{"formula": "W4SSe7", "sg": "P3m1", "case": "neutral S interstitial, 36-atom cell", "xc": "PBE+D3(BJ)", "maximum atomic displacement in the host lattice [angstrom]": 1.459}
{"formula": "Fe1 In2 Mn1 O6", "sg": "P6̄m2", "case": "neutral interstitial O, simulation box of 30 atoms", "xc": "DFT (PBE)", "remark": "not the ground state", "maximum atomic displacement in the host lattice [angstrom]": 0.304}
{"formula": "orthorhombic perovskite NaMgF₃", "case": "neutral O interstitial, simulation box of 40 atoms", "xc": "r2SCAN meta-GGA", "maximum atomic displacement in the host lattice [angstrom]": 1.076}
{"formula": "InGaAl2N4", "sg": "Pm", "case": "neutral N interstitial, 32-atom cell", "xc": "DFT (PBE)", "maximum atomic displacement in the host lattice [angstrom]": 0.763}
{"formula": "AuGaAl", "sg": "R-3m", "case": "neutral Al interstitial, 24-atom cell", "xc": "DFT (PBEsol)", "maximum atomic displacement in the host lattice [angstrom]": 2.584}
{"formula": "Hf1 Li2 O6 W1", "sg": "R3", "case": "neutral interstitial Li, simulation box of 40 atoms", "xc": "DFT (PBE)", "maximum atomic displacement in the host lattice [angstrom]": 0.458}
{"formula": "Al1 O6 Sc1 Y2", "sg": "P6̄m2", "case": "neutral H interstitial, simulation box of 30 atoms", "xc": "DFT (PBEsol)", "maximum atomic displacement in the host lattice [angstrom]": 0.082}
{"formula": "Li1 O2 Ti1", "sg": "I4₁/amd", "case": "neutral C interstitial, simulation box of 32 atoms", "xc": "DFT (PBE)", "maximum atomic displacement in the host lattice [angstrom]": 0.892}
{"formula": "NaS", "sg": "P31m", "case": "neutral Na interstitial, 36-atom cell", "xc": "DFT (PBE)", "maximum atomic displacement in the host lattice [angstrom]": 0.345}
{"formula": "CoNi3Si8", "sg": "Cmmm", "case": "neutral Si interstitial, 24-atom cell", "xc": "DFT (PBEsol)", "maximum atomic displacement in the host lattice [angstrom]": 0.262}
{"formula": "Ge5SiN8", "sg": "I-4", "case": "neutral Si interstitial, 28-atom cell", "xc": "DFT (PBE)", "maximum atomic displacement in the host lattice [angstrom]": 1.016}
{"formula": "SrPd2Ge2", "sg": "I4/mmm", "case": "neutral H interstitial, 25-atom cell", "xc": "DFT (PBEsol)", "maximum atomic displacement in the host lattice [angstrom]": 0.101}
{"formula": "H1 Li1 S1", "sg": "Ama2", "case": "neutral interstitial H, simulation box of 48 atoms", "xc": "DFT (PBEsol)", "maximum atomic displacement in the host lattice [angstrom]": 1.480}
{"formula": "cubic Ti₃Sb", "case": "neutral H interstitial, simulation box of 32 atoms", "xc": "r2SCAN meta-GGA", "maximum atomic displacement in the host lattice [angstrom]": 0.044}
{"formula": "O2 Pb1 Sn1", "sg": "P4/nmm", "case": "neutral interstitial Sn, simulation box of 32 atoms", "xc": "PBE+D3(BJ)", "maximum atomic displacement in the host lattice [angstrom]": 2.312}
{"formula": "Al4 As1 P3", "sg": "Cm", "case": "neutral interstitial As, simulation box of 48 atoms", "xc": "r2SCAN meta-GGA", "maximum atomic displacement in the host lattice [angstrom]": 1.008}